Simulation summary

Within DFT (r2SCAN), tetragonal Zr2FeCo [P4/mmm, #123] is found to have a resistivity times mean free path along worst axis of 11.4 ×10⁻¹⁶ Ω m² and a spin polarisation of current of 45 %. Within DFT (r2SCAN), Ru3GaAl2 [Cmmm] is found to have a resistivity times mean free path along worst axis of 6.98 ×10⁻¹⁶ Ω m².